Computed values

r²SCAN+rVV10 predicts that defect-pyrochlore CaZrO3 (stress-free) (remark: not checked against measurements; the defect-pyrochlore cell is probably only metastable; the defect-pyrochlore cell's phonons weren't tested) has a relative phase energy E − E(perovskite) of 1850.1 meV per formula unit.

DFT-LDA gives the ilmenite phase of GdScO₃ (stress σ = 0) (remark: not checked against measurements; the ilmenite-type cell's phonons weren't tested) a relative phase energy E − E(perovskite) of 407.5 meV per formula unit.

DFT-LDA predicts that the ilmenite phase of NdGaO₃ (stress σ = 0) (remark: not checked against measurements; the ilmenite-type cell's phonons weren't tested) has a relative phase energy E − E(perovskite) of 1059.2 meV per formula unit.

r²SCAN+rVV10 gives defect pyrochlore SrCeO₃ (stress σ = 0) (remark: not checked against measurements; the defect-pyrochlore cell is probably only metastable; the defect-pyrochlore cell is partly reconstructed; the defect-pyrochlore cell's phonons weren't tested) a relative phase energy E − E(perovskite) of 376.8 meV per formula unit.